Calculated properties

| formula | space group | system | theory | remark | substitution energy [eV] |
|---|---|---|---|---|---|
| Ni3Sn | P63/mmc | Y substituting for Sn, 1 in 6 | DFT (PBEsol) | - | 0.12 |
| Y2Sb | I4/mmm, #139 | bismuth-on-antimony substitution, 1 of 10 replaced | DFT (LDA) | doubtful: it includes the strain energy of another functional's geometry | 0.56 |
| fluorite-type PtAl2 | Fm-3m, #225 | chromium-on-platinum substitution, 1 of 8 replaced | DFT (PBEsol) | - | 4.38 |
| Sr4N2BrI | R-3m | C substituting for N, 1 in 8 | MS-PBEl | doubtful: it includes the strain energy of another functional's geometry | 3.16 |
| A15 V3Si | Pm-3n | Ni substituting for V, 1 in 24 | hybrid DFT (HSE06) | doubtful: it includes the strain energy of another functional's geometry | -0.35 |
| Nb4AsP3 | Pmm2 | Mo substituting for Nb (site 1 of 6), 1 in 16 | DFT (PBEsol) | - | 0.72 |
| MgCd2Zn3S6 | P3m1, #156 | selenium-on-sulfur substitution (site 3 of 6), 1 of 24 replaced | DFT (PBEsol) | - | 0.39 |
| CaTi2O4-type MgAl2O4 | - | cadmium-on-magnesium substitution, 1 of 6 replaced | DFT (r2SCAN) | - | 4.17 |